LAK gives CsTl2NbTe4 (space group I-42m) (remark: doubtful) an electron band mass of 0.97 m₀.
r2SCAN+rVV10 predicts that ordered WTe1.25Se0.75 (space group Cm) (remark: doubtful) has an electron band mass of 0.47 m₀.
DFT (PBEsol) gives La3YS8 (space group P1) an electron band mass of 0.46 m₀.
DFT (r2SCAN) predicts that Rb3SeO4H (space group P-43m) (remark: doubtful: two programs disagree under PBEsol) has an electron band mass of 0.89 m₀.
hybrid DFT (HSE06) gives CaIn2O4 (space group Fd-3m) an electron band mass of 0.32 m₀.
DFT (r2SCAN) predicts that AgAsO3 (space group C2/m) has an electron band mass of 0.28 m₀.
DFT (PBEsol) gives FrKAg2Te2 (space group P-3m1) an electron band mass of 0.06 m₀.
DFT (r2SCAN) gives Cs2H2S (space group I4/mmm) an electron band mass of 0.44 m₀.
DFT (r2SCAN) gives Y3Ga2InN6 (space group C2/m) an electron band mass of 0.12 m₀.
DFT (LDA) gives BNbO4 (space group F-43m) (remark: doubtful) an electron band mass of 2.64 m₀.
DFT (r2SCAN) gives ordered Cs2S0.5Te0.5 (space group R-3m) an electron band mass of 0.34 m₀.
rev-vdW-DF2 gives KNa2N9 (space group C2/m) (remark: doubtful) an electron band mass of 1.25 m₀.
DFT (PBEsol) gives Na2PdClBr3 (space group Amm2) an electron band mass of 0.61 m₀.
DFT (r2SCAN) predicts that Rb2AcYTeS3 (space group Pm) (remark: doubtful) has an electron band mass of 0.57 m₀.
r2SCAN+D3(BJ) gives CuSbS4 (space group C2/c) (remark: doubtful) an electron band mass of 0.81 m₀.
DFT (r2SCAN) gives ordered Mg0.5Cd0.25Zn0.25Se (space group R3m) an electron band mass of 0.16 m₀.
vdW-DF2 predicts that HgCN2 (space group R-3m) has an electron band mass of 0.42 m₀.
EV93 predicts that Ba3MgO4 (space group R-3c) has an electron band mass of 0.60 m₀.
DFT (PBEsol) gives CdAlSbSe (space group R3m) an electron band mass of 0.07 m₀.
DFT (r2SCAN) predicts that KAgO (space group P4/nmm) has an electron band mass of 0.28 m₀.
r2SCAN-L gives CsK2TlF4 (space group Cm) an electron band mass of 0.91 m₀.
BLYP gives CaGaAlS4 (space group P4/nbm) an electron band mass of 0.39 m₀.
hybrid DFT (HSE06) predicts that ordered Cd0.5Hg0.5Se0.25Te0.75 (space group P3m1) (remark: doubtful: the gap is so narrow that the bands may be inverted) has an electron band mass of 0.04 m₀.
DFT (PBEsol) gives SrCaO4 (space group P2/c) an electron band mass of 1.14 m₀.
hybrid DFT (HSE06) predicts that Cs2CaH2F2 (space group I4/mmm) has an electron band mass of 0.59 m₀.
DFT (PBEsol) gives CsRbLi2TiSe4 (space group P2) an electron band mass of 1.77 m₀.
GFN1-xTB (tight binding) gives Ag2PbI4 (space group C2/m) (remark: doubtful: it relaxed to a cell whose proportions differ from the given one's by over 8%) an electron band mass of 0.46 m₀.
DFT (r2SCAN) gives CsNaH2I4 (space group I422) an electron band mass of 0.37 m₀.
DFT (r2SCAN) predicts that Ac2YTl3Te6 (space group C2/m) has an electron band mass of 0.60 m₀.
hybrid DFT (HSE06) gives CdTa2O6 (space group C2/m) (remark: doubtful) an electron band mass of 0.89 m₀.
DFT (r2SCAN) predicts that Pt2SnSiS2 (space group P21) has an electron band mass of 0.24 m₀.
BEEF-vdW gives Sr2CaPbTe4 (space group P2/m) (remark: doubtful) an electron band mass of 0.27 m₀.